ωB97M-V//ωB97X-D3(BJ) run on gas-phase dissociative electron attachment e⁻ + GeHEt3 → GeHEt2 + C2H5⁻ (remark: not checked against measurements) finished: Eth (thermochemical, 0 K) = 3.47 eV